Within r²SCAN, YSc2In2N5 [Imm2, No. 44] (under biaxial strain of -1% in the (001) plane) (remark: doubtful) is found to have a harmonic average of the effective mass of holes over crystal directions of 0.435 m0.

Within GGA-PBE, Na2TaNbO6 [R3] (-2% biaxial strain in the (0001) plane) (remark: doubtful) is found to have a harmonic average of the effective mass of holes over crystal directions of 2.495 m0.

Within PW91, lanthanum aluminum oxide (LaAlO3) [P3m1, No. 156] is found to have a harmonic average of the effective mass of holes over crystal directions of 1.153 m0.

Within WC, BaAg2SnS4 [I222, No. 23] ((001)-plane biaxial strain: +1%, cell clamped out of plane) is found to have a harmonic average of the effective mass of holes over crystal directions of 0.445 m0.